Calculated properties

* BaAu2InBi(100) slab in I-4m2, 9.4 Å thick film: HISS+SOC electronic density of states near the Fermi level (within about 0.2 eV) 0.376 states/eV per atom
* K2LiRhF6 in Fm-3m: LDA theoretical band gap Eg 1.9 eV
* MgAgP in F-43m, (110) surface, 10.7 Å film: HSE12s (remark: doubtful: it includes the strain energy of another functional's geometry) surface formation energy 0.7 J m⁻²
* TiPd6Bi in P4/mmm, neutral Pd vacancy (next to 2 Bi, 8 Pd and 2 Ti), 32-atom cell: rev-vdW-DF2 electronic density of states near the Fermi level (within about 0.4 eV) 0.558 states/eV per atom
* SrCaSe2S2 in Pnc2: mBEEF volume per atom 25 A^3/atom
* stannite Cu2CdGeSe4 in I-42m, Na substituting for Cd, 1 in 4: r2SCAN-L (remark: doubtful: it includes the strain energy of another functional's geometry) energy of substitution -0.5 eV
* WSiC2 in R3m: SCAN electronic density of states near the Fermi level (within about 0.4 eV) 0.344 states/eV per atom
* Cu2CdGeS3Te(010) slab in Cm, 11.9 Å thick film: HISS+SOC theoretical minimum direct band gap 2.376 eV
* Zr3Al2(100) slab in P4_2/mnm, 3.8 Å thick film: PBEsol electronic density of states near the Fermi level (within about 0.2 eV) 1.442 states/eV per atom
* Cu2InBS4 in I-4, Sb substituting for S, 1 in 20: r2SCAN+rVV10 net spin magnetization integrated over the cell 1 Bohr magnetons, largest atomic spin magnetic moment 0.127 Bohr magnetons
* RbK3Ag2Sb2 in Pm, neutral Sb on the Ag site, 32-atom supercell, referenced to the pure elements: SevenNet-0 (machine-learned potential) ΔEf 0.1 eV
* InNiSb(110) slab in F-43m, 10.9 Å thick film: HSE06 (remark: doubtful: it includes the strain energy of another functional's geometry) surface formation energy 0.7 J m⁻²
* BaPt2AsSb in P2_1/m: HSE06 (remark: doubtful: it includes the strain energy of another functional's geometry) ΔEf -1.0 eV atom⁻¹
* BaInAs in Pnma: rMS-RPBEl (remark: doubtful: it includes the strain energy of another functional's geometry) ΔEf -0.9 eV atom⁻¹
* K4HgP2 in R-3m, (11-20) surface, 5.6 Å film: WC VBM depth below vacuum 1.5 eV
* La6PdIn2 in P-62m: HISS volume per atom 33 A^3/atom